First-principles data

revPBE run on tetragonal MnFeNi6 (P4/mmm) finished: magnetization M = 1.25 μB per atom
rev-vdW-DF2 run on trigonal Cu3Fe3SSe5 (P3m1), +1% biaxial strain parallel to (0001) finished: magnetization M = 0.63 μB per atom
DFT (PBE) run on Fe3Rh3AsP2 (Pm) finished: magnetization M = 0.70 μB per atom
r2SCAN meta-GGA run on Rb2MnHgF6 (I4/mmm) finished: magnetization M = 0.00 μB per atom
rev-vdW-DF2 run on NiMn (Amm2), at 15 GPa finished: magnetization M = 0.00 μB per atom
DFT-LDA run on β-TiBr3 (P63/mcm) finished: magnetization M = 0.04 μB per atom
DFT (PBE) run on MnGeO4 (Cmmm), +2% biaxial strain in the (001) plane finished: magnetization M = 0.00 μB per atom
PBE+U run on GdPt3B (P6/mmm) finished: magnetization M = 1.44 μB per atom
r2SCAN meta-GGA run on hexagonal NiPt (P-6m2) finished: magnetization M = 0.59 μB per atom [measured: NiPt (disordered, Fm-3m): saturation moment per atom = 0.25 μB (disordered, vibrating sample magnetometer)]
DFT (PBE) run on PdCrO2 (C2/m), +1.5% biaxial strain in the (001) plane finished: magnetization M = 0.00 μB per atom
DFT (PBE) run on cubic Co6MnO8 (Fm-3m) (remark: not the ground state) finished: magnetization M = 1.31 μB per atom
DFT (PBE) run on trigonal W3VS7Se (P3m1), -2% biaxial strain parallel to (0001) finished: magnetization M = 0.06 μB per atom
rev-vdW-DF2 run on monoclinic Ni3GeO4 (Cm), under uniaxial strain of -2% in the [001] direction finished: magnetization M = 0.47 μB per atom
DFT (PBE) run on tetragonal MnFePt6 (P4/mmm) finished: magnetization M = 1.07 μB per atom
MS2 run on tetragonal Fe5Co4Pd (P4/mmm) finished: magnetization M = 2.20 μB per atom
DFT-LDA run on orthorhombic PbNi2O3 (Cmmm) finished: magnetization M = 0.08 μB per atom